{"compound": "O vacancy near the interface of orthorhombic Hf0.5Zr0.5O2(100) on amorphous SiO2", "system": "0.7 Å into the orthorhombic Hf0.5Zr0.5O2 from interface 1, at a site bonded to 1 Hf + 1 Zr", "method": "HISS", "remark": "one site in one model; a lower state of another sort isn't counted; the same calculation in HSE06 missed its lab check", "ε(+2/+1) − E_VBM (orthorhombic Hf0.5Zr0.5O2) [eV]": 5.05}